Calculated properties

Task: estimate the r2SCAN+rVV10 result for trigonal Ga₂LiKSb₂ (space group P3m1).
Answer: CBM effective mass 0.33 mₑ

Q: What does r2SCAN+rVV10 give for anti-Ruddlesden–Popper Ba₄As₂O (space group I4/mmm)?
A: The CBM effective mass is 0.29 mₑ.

Task: estimate the DFT (r2SCAN) result for cubic AlLiSi (space group F4̄3m).
Answer: CBM effective mass 0.27 mₑ

Q: What does DFT (r2SCAN) give for AgAlO2 (space group I-42d)?
A: The CBM effective mass is 0.38 mₑ.

Task: estimate the r2SCAN+D4 result for orthorhombic HgCuSeCl (space group Pbam).
Answer: CBM effective mass 0.40 mₑ

Task: estimate the DFT (r2SCAN) result for orthorhombic SnAsI (space group Pnma).
Answer: CBM effective mass 0.33 mₑ

Q: What does r2SCAN+rVV10 give for monoclinic SiAsH (space group P2₁/m)?
A: The CBM effective mass is 0.34 mₑ.

Task: estimate the DFT (r2SCAN) result for hexagonal CaSb₂O₆ (calcium metaantimonate) (space group P6₃/mcm).
Answer: CBM effective mass 0.44 mₑ

Task: estimate the r2SCAN+rVV10 result for elpasolite cesium silver bismuth bromide.
Answer: CBM effective mass 0.30 mₑ

Task: estimate the DFT (r2SCAN) result for NiAs-type barium oxide (space group P6₃/mmc).
Answer: CBM effective mass 0.58 mₑ
When BaO (phase not stated) is measured, the electron mass is 0.59 m_e (600 K, Hall mobility).

Q: What does r2SCAN+rVV10 give for orthorhombic PbSe (lead selenide) (space group Cmcm)?
A: The CBM effective mass is 0.21 mₑ.
In experiments on PbSe (Fm-3m), the electron mass is 0.3 m_e (density-of-states).

Q: What does r2SCAN+D4 give for hexagonal LuCl₃ (lutetium chloride) (space group P6₃/mmc)?
A: The CBM effective mass is 0.81 mₑ.

Q: What does DFT (r2SCAN) give for 3R-silver ferrite?
A: The CBM effective mass is 1.51 mₑ.

Q: What does r2SCAN+rVV10 give for NbHSe2 (space group R3m)?
A: The CBM effective mass is 0.66 mₑ.

Q: What does r2SCAN+rVV10 give for Pb2IBr2Cl (space group Pmc21)?
A: The CBM effective mass is 0.61 mₑ.

Task: estimate the DFT (r2SCAN) result for trigonal Zn₂RaP₂ (space group P3̄m1).
Answer: CBM effective mass 0.42 mₑ

Task: estimate the DFT (r2SCAN) result for Cd4AlPS4 (space group I-4).
Answer: CBM effective mass 0.18 mₑ

Task: estimate the DFT (r2SCAN) result for Lu2O2IBr (space group Pmm2).
Answer: CBM effective mass 0.50 mₑ

Q: What does DFT (r2SCAN) give for orthorhombic Cu₂SrSiSe₄ (space group I222)?
A: The CBM effective mass is 0.40 mₑ.

Task: estimate the r2SCAN+rVV10 result for orthorhombic Pt₂PdRb₂Te₄ (space group Fmmm).
Answer: CBM effective mass 0.52 mₑ

Q: What does r2SCAN+D4 give for orthorhombic BiCl₃ (bismuth chloride) (space group Cmcm)?
A: The CBM effective mass is 0.57 mₑ.

Task: estimate the r2SCAN+rVV10 result for monoclinic Ga₃InSe₄ (space group Pm).
Answer: CBM effective mass 0.14 mₑ

Task: estimate the r2SCAN+rVV10 result for tetragonal FeLaN₂ (space group I4̄2d).
Answer: CBM effective mass 2.23 mₑ

Q: What does HSE06 with spin-orbit coupling where it matters give for Ca2ZnN2 (space group I4/mmm)?
A: The CBM effective mass is 1.19 mₑ.